Calculated properties

## Br₆CrFe₂ [#58]
r2SCAN+U+rVV10 results
net magnetic moment μ: 0.00 μB per atom

## Co₇Fe₆ [#166]
PBE results
net magnetic moment μ: 2.13 μB per atom

## Cu₃Os₅ [#187]
r²SCAN results
net magnetic moment μ: 0.00 μB per atom

## CoCrFeO₄ [#74]
r²SCAN results
net magnetic moment μ: 0.14 μB per atom
experiment: CoCrFeO4 (spinel, Fd-3m): saturation moment per atom 0.143 μB

## Lu2HfO4S [Cmcm]
r²SCAN results
net magnetic moment μ: 0.00 μB per atom

## FeGe₂Pt [#12]
r²SCAN results
net magnetic moment μ: 0.00 μB per atom

## CrCsF₆V [#74]
r2SCAN+U results
net magnetic moment μ: 0.67 μB per atom

## Rb₃Se₄V [#217]
PBE results
net magnetic moment μ: 0.00 μB per atom

## ZrNb2B6 [P6/mmm]
r²SCAN results
net magnetic moment μ: 0.00 μB per atom

## Al₃Co₂La [#191]
r²SCAN results
net magnetic moment μ: 0.00 μB per atom

## AlBBaO₄ [#216]
HSE06 results
net magnetic moment μ: 0.00 μB per atom

## Br₂GeLaY [#160]
r²SCAN results
net magnetic moment μ: 0.00 μB per atom

## Ca₄F₃₀Ta₂Zr₃ [#12]
PBE0 results
net magnetic moment μ: 0.00 μB per atom

## AgFe₃Se₅ [#20]
r²SCAN results
net magnetic moment μ: 0.00 μB per atom

## PmMg16Al12 [I-43m]
r²SCAN results
remark: 4f moments left out
net magnetic moment μ: 0.00 μB per atom

## AgF₃Zn fluoroperovskite
PBE results
net magnetic moment μ: 0.00 μB per atom

## Bi₇S₃Te₄ [#160]
r²SCAN results
net magnetic moment μ: 0.00 μB per atom

## rock-salt ZrB [Fm-3m]
PBE results
net magnetic moment μ: 0.00 μB per atom

## RbAgB2Se4 [P2/m]
r2SCAN+rVV10 results
net magnetic moment μ: 0.00 μB per atom

## CuF₆FeLi [#3]
r2SCAN+U results
net magnetic moment μ: 0.44 μB per atom

## Fe2(AsO4)Cl [I41/a]
r2SCAN+U results
net magnetic moment μ: 0.00 μB per atom

## I₄TlY [#13]
r²SCAN results
net magnetic moment μ: 0.00 μB per atom

## FeLu₃Na₄O₈ [#12]
r2SCAN+U results
net magnetic moment μ: 0.00 μB per atom

## GdLuCu2Se4 [P21/m]
r2SCAN+rVV10 results
net magnetic moment μ: 0.00 μB per atom

## CoNbBr6 [P1]
r2SCAN+U+rVV10 results
net magnetic moment μ: 0.25 μB per atom

## Na₂S₄SiSn [#121]
r²SCAN results
net magnetic moment μ: 0.00 μB per atom

## F₁₁Mn₂Tl₇ [#25]
r2SCAN+U results
net magnetic moment μ: 0.00 μB per atom

## AgP₂RbSi [#66]
r²SCAN results
net magnetic moment μ: 0.00 μB per atom

## InOCl [C2/m]
HSEsol results
net magnetic moment μ: 0.00 μB per atom

## Ba₂HfO₆Tc [#123]
r²SCAN results
net magnetic moment μ: 0.00 μB per atom

## Fe₂NaO₃ [#164]
r2SCAN+rVV10 results
net magnetic moment μ: 0.00 μB per atom

## LiBeAs [P63mc]
r²SCAN results
net magnetic moment μ: 0.00 μB per atom